| formula | symmetry | case | theory | result |
|---|---|---|---|---|
| tetragonal Al2 Au5 Ca2 | P4/mmm | - | optPBE-vdW | V/N 21 Å^3/atom |
| tetragonal Pb1 Pd4 Sc4 Sn1 | P4/mbm | - | r²SCAN | electronic DOS in a window of about ±0.4 eV centered on the Fermi energy 0.480 states/eV per atom; energy relative to the P4/m ordering 1.922 meV per atom |
| monoclinic Ge1 N8 Si2 Sn3 | Cm | at 5 GPa | r²SCAN | low-frequency dielectric constant 19 |
| tetragonal Au1 Mg1 Rb1 Te2 | I-4m2 | - | DD-RSH-CAM | calculated direct gap E$_g$,dir 2.000 eV |
| cubic Au1 V1 | Pm-3m | - | PBEsol+SOC | largest on-site spin moment 1.962 μ_B; max. abs. orbital moment on a single atom 0.015 μ_B |
| FePdSe4 | P21/c | - | HISS | calculated VBM–CBM gap 0.0 eV |
| tetragonal Mo4 Ta1 W4 | I4/mmm | - | HISS | electronic DOS in a window of about ±0.2 eV centered on the Fermi energy 0.326 states/eV per atom |
| orthorhombic As2 B5 P1 Sb2 | Imm2 | - | MS2 | m$_e$* 0.38 mₑ |